Simulation summary

Calculations on Mn3CrPt12 (space group Im-3m, cubic) with DFT (LDA) yield an average volume per atom of 14.1 Å³/atom.
Calculations on a neutral Mo vacancy (site 3 of 4) in TiMo7 (space group P4/mmm) (32-atom cell) with DFT-PBEsol yield a DOS near E_F (about ±0.4 eV) of 0.711 states/eV per atom.